Calculated properties

| crystal | system | method | remark | ⁷¹Ga quadrupolar coupling constant C_Q [MHz] |
|---|---|---|---|---|
| InGaZnO₄ (amorphous) | Ga atom (bonded to 4 O; 2.62 Å from the defect) at interstitial H (charge -1; as a hydroxyl; nearest metals Zn at 2.4 Å, Ga at 2.6 Å, In at 2.6 Å, In at 2.9 Å and Zn at 3.2 Å) | LAK on r²SCAN geometries | such values missed their lab check; a learned potential made the glass; it may ionize in a larger cell; metals trap two of the electrons, and in HSE06 such forms are almost never as stable as charge +1; includes a lasting rearrangement of the glass | -16.1 |